First-principles data

1. zirconium iron silicide Zr2Fe3Si (space group P6_3/mmc), Se at infinite dilution: r²SCAN (remark: it replaces Si; with a chemical potential of -1.6 eV for the replaced atom) E_sol relative to the pure solute element -0.91 eV
2. 4H-RuBaO3, dilute C substituting for O: r²SCAN (remark: with a chemical potential of -2.08 eV for the replaced atom) E_sol relative to the pure solute element 1.29 eV
3. L10 PtCo (space group P4/mmm), Ir at infinite dilution: r²SCAN (remark: it replaces Pt; with a chemical potential of -0.18 eV for the replaced atom) E_sol relative to the pure solute element 0.33 eV
4. calcium ruthenium oxide Ca2RuO4 (space group P2_1/c), Sc at infinite dilution: r²SCAN (remark: it replaces Ru; with a chemical potential of -0.4 eV for the replaced atom) E_sol relative to the pure solute element -7.02 eV